compound  case  theory  remark  IR intensity per cell with the field normal to the surface [km/mol]
amorphous SiO2 with 4.1 OH per nm²  band of the antisymmetric C-H stretch of CH3 bonded to O (the higher in wavenumber of 2 such; 3 modes per cell) at the reacting site after the step O-H* + O-Hf(OMe)3* → (O)2Hf(OMe)2* + MeOH (earlier: Hf(OMe)4 monomer binds at O-H and loses OMe as MeOH), 1.5 nm² cell  DFT (PBEsol)  not checked against measurements; one small patch, and a learned potential made the glass; the product may have lower forms  9.2